r²SCAN molecular dynamics run on pristine (110) facet of InP, recoil ejection of P from the surface, outward normal impulse on the phosphorus atom, bound to the surface via 3 indium neighbors and recessed 0.01 Å from the highest atom, recoil energy 6.791 eV, one trajectory in a 1.47 nm² cell at 0 K finished: kinetic energy of the P along the normal (at 8.34 fs) = 6.07 eV, kinetic energy of the P along the normal (at 17.64 fs) = 4.45 eV, kinetic energy of the P along the normal (at 26.81 fs) = 3.02 eV, kinetic energy of the P along the normal (at 40.29 fs) = 1.87 eV, kinetic energy of the P along the normal (at 56.26 fs) = 1.25 eV, kinetic energy of the P along the normal (at 77.59 fs) = 0.88 eV